DFT results

At the HSE level, HfSi3C4 in #160 shows an electron band mass of 0.77 mₑ.
According to r²SCAN, MgCs2I3Cl in #71 has an electron band mass of 0.44 mₑ.
According to GGA-PBEsol, ordered BeMgSe1.5S0.5 in #8 (remark: doubtful) has an electron band mass of 0.54 mₑ.
According to AM05, ordered Cs0.5K0.5SbS0.5TeSe0.5 in #1 has an electron band mass of 0.77 mₑ.
At the GGA-PBEsol level, SnCs2Cl4Br2 in #12 shows an electron band mass of 0.60 mₑ.
At the r²SCAN level, Sr4RaBaS6 in #12 (remark: doubtful) shows an electron band mass of 0.44 mₑ.
According to r²SCAN, Zn3BeS3Te in #156 has an electron band mass of 0.22 mₑ.
At the TASK level, Rb2AuCuSe2 in C2/m shows an electron band mass of 0.44 mₑ.
According to r²SCAN, Be2HgS2Se in #160 has an electron band mass of 0.19 mₑ.
According to r²SCAN, Cd2Mg2SeTe3 in R3m has an electron band mass of 0.17 mₑ.
At the TASK level, SrMgNI in P-6m2 shows an electron band mass of 0.28 mₑ.
According to GGA-PBEsol, BiSb3Si2O10 in P1 has an electron band mass of 0.40 mₑ.
According to DFT-LDA, ordered Al0.25Ga0.75O in #5 has an electron band mass of 0.32 mₑ.
At the GGA-PBEsol level, ordered In0.2Ga0.8N in #119 shows an electron band mass of 0.11 mₑ.
According to GGA-PBEsol, GaTaO4 in C2/m (remark: doubtful) has an electron band mass of 1.49 mₑ.
According to TASK, ordered Ba0.25Sr0.75C2 in #5 has an electron band mass of 0.56 mₑ.